With WC, we obtain for RbICl2 (space group R-3m) an average volume per atom of 32 Å^3/atom. With GLLB-SC, we obtain for cubic dicalcium germanide (+0.75% biaxial strain in the (001) plane) a calculated E_gap of 1.5 eV. Calculations on Mg2ZrAu4Ge (space group P4/mmm, tetragonal) with OFR2 yield a ΔEf of -0.4 eV/atom. Calculations on Mg5CdIr4Ag2 (space group I4/mmm, tetragonal) with LDA (remark: doubtful: it includes the strain energy of another functional's geometry) yield a ΔH_mix relative to Mg3Ir2Ag (P4/mmm) and Cd3Ir2Ag (P4/mmm) of 12.82 meV per atom. As measured, unstrained SnSe2 (P-3m1) has a band gap of 1.0 eV. With Hartree-Fock, we obtain for 1T-stannic selenide (+1% uniaxial strain along [0001]) a calculated E_gap of 6.7 eV. With PBEsol+DMFT, we obtain for TaZrMo4 (space group F-43m, cubic) a maximum long-time d-shell magnetic moment in the paramagnetic phase of 0.055 Bohr magnetons, a highest instantaneous on-site magnetic moment of the d electrons of 1.763 Bohr magnetons and a QP mass enhancement of 1.075. With r²SCAN+D3(BJ), we obtain for SbS2 (space group C2/m, monoclinic) (remark: without LO-TO splitting) an ω_max(Γ) of 483 cm-1. Calculations on CdHfN2 (space group R-3m, rhombohedral) with HSE06 yield a density of 10.48 g/cm^3, an average nearest-neighbor distance of 2.275 Å, a lattice constant a of 3.284 Å, a lattice parameter c of 16.23 Å and an average nearest-neighbor distance at the 6-coordinate Cd site of 2.457 Å. Calculations on Mg4SSe2Te (space group C2/m, monoclinic) with HSE06 yield an average volume per atom of 21 Å^3/atom. With HSE06, we obtain for B2 ruthenium monosilicide (-2.4% uniaxial strain along [111]) a lowest zone-centre optic mode frequency (negative when imaginary) of 203.7 cm-1. With r²SCAN, we obtain for CaAg2GeS4 (space group I222) an electron band mass of 0.27 m_0. With r²SCAN, we obtain for WRuCoCu (space group Pmmm, orthorhombic) a density of states within about 0.2 eV of the Fermi energy of 0.459 states/eV per atom and a Fermi velocity averaged over the Fermi surface of 3.395 10⁵ m/s. With AM05, we obtain for WMoRu5Ag (space group Amm2, orthorhombic) a density of states within about 0.2 eV of the Fermi energy of 0.800 states/eV per atom. Calculations on HfVS2Se2 (space group P2/m) with LDA yield a calculated E_gap of 0.0 eV. When Sr3Al2O6 (Pa-3) at ambient pressure is measured, the band gap is 6.3 eV. With r²SCAN, we obtain for tristrontium aluminate (space group I4/mmm, tetragonal) (at 6 GPa) a calculated E_gap of 2.8 eV. Calculations on TaMo4 (space group R-3m, rhombohedral) with OFR2 yield an average volume per atom of 16 Å^3/atom. Calculations on MgYZn2In (space group F222) with HSE06 yield a calculated E_gap of 0.0 eV. With HSE06, we obtain for FeAuF6 (space group R-3, rhombohedral) (on the lattice of RuAuF6) (remark: doubtful) a lowest zone-centre optic mode frequency (negative when imaginary) of 83.40 cm-1. Calculations on Ti6N (space group P-31m) with PET-MAD-S 1.6 (machine-learned potential) yield an average volume per atom of 16 Å^3/atom. With rVV10, we obtain for Sc2SnSe5 (space group P-1, triclinic) a density of 4.684 g/cm^3, an average nearest-neighbor distance of 2.663 Å, a lattice constant a of 5.605 Å, a unit cell dimension b of 6.719 Å, a lattice parameter c of 6.844 Å and an average nearest-neighbor distance at the 3-coordinate Sc site of 2.666 Å. Calculations on BaNbSbO6 (space group Cm, monoclinic) with GGA-PBEsol yield a S-wave velocity of the polycrystalline material of 2.681 km/s and a θD from elastic constants of 355.6 K. Calculations on LaAgZnGa2 (space group I-4m2, tetragonal) with LDA yield a density of states within about 0.2 eV of the Fermi energy of 0.373 states/eV per atom. Calculations on PdSnS2 (space group R-3m, rhombohedral) with GGA-PBEsol yield a single-crystal elastic constant C13 of 78.92 GPa, a single-crystal elastic constant C33 of 118.5 GPa, a single-crystal elastic constant C44 of 44.11 GPa, a ħω_p (directional average) of 6.141 eV, an ωp (basal plane) of 6.122 eV and a bare c-axis plasma frequency ωp,c of 6.178 eV. Calculations on Ta2Co (space group I4/mcm, tetragonal) (-1% biaxial strain in the (110) plane) with r²SCAN yield a lattice strain Δd/d0 of the (110) planes of 1.118 %.